First-principles data

Task: estimate the HSE06 result for the (10-10) surface of Co2Ga2Ge (P-3m1) (6.8 Å film) (remark: doubtful: it includes the strain energy of another functional's geometry).
Answer: surface formation energy 1.84 J m⁻²

Task: estimate the PET-MAD-S 1.6+D3(BJ) (machine-learned potential) result for the (100) face of orthorhombic perovskite calcium hafnium sulfide (10.4 Å thin film).
Answer: surface formation energy 0.95 J m⁻²

Task: estimate the HSE06 result for the (010) face of potassium gold chloride K5AuCl4 (C2/m) (8.9 Å thin film).
Answer: surface formation energy 0.23 J m⁻²

Task: estimate the PBEsol result for the (010) face of SrPS4 (P-1) (12.7 Å thin film).
Answer: surface formation energy 0.17 J m⁻²

Task: estimate the MACE-MPA-0 (machine-learned potential) result for the (110) face of Zr-W-Zn compound Zr4WZn3 (P4/mmm) (4.7 Å thin film).
Answer: surface formation energy 1.61 J m⁻²

Q: What does PET-OMAD-S (machine-learned potential) give for the (110) surface of Ga2NP (Pmc21) (6.1 Å film)?
A: The surface formation energy is 0.76 J m⁻².

Task: estimate the HSE12s result for the (001) face of Ru-Co-Ni compound RuCo2Ni2 (C2/m) (10.6 Å thin film) (remark: doubtful: it includes the strain energy of another functional's geometry).
Answer: surface formation energy 1.52 J m⁻²

Task: estimate the LDA result for the (100) surface of Ba2AgO4 (I4/mmm) (10.3 Å film) (remark: doubtful: it includes the strain energy of another functional's geometry).
Answer: surface formation energy 0.98 J m⁻²